When BaRuAs in P4/nmm (-2% biaxial strain in the (001) plane) is calculated with DFT (r2SCAN), the lowest q = 0 optical phonon frequency ν_opt (minus sign if imaginary) is 61.64 cm-1.